Zn(acac) adsorbed on Ni(111), acac: acetylacetonate by rev-vdW-DF2 => shortest bond from adsorbate Zn to surface Ni 2.43 Å, shortest bond from adsorbate O to surface Ni 2.04 Å, longest C-C bond length within the adsorbate 1.51 Å, longest Zn-O bond length within the adsorbate 2.18 Å, C-O bond length within the adsorbate 1.29 Å